| compound | space group | theory | calculated absorption onset energy minus bandgap [eV] | lowest photon energy with direct absorption coefficient α_dir ≥ 10 μm⁻¹ [eV] | coefficient of direct absorption for 589 nm light [per μm] | ideal PCE at 0.5 μm absorber thickness (direct transitions only) [%] |
|---|---|---|---|---|---|---|
| Na2CaOsCl8 | P2/m | r2SCAN+rVV10 shifted to the HSE06 gap | 0.09 | 2.48 | 0.00 | 10.7 |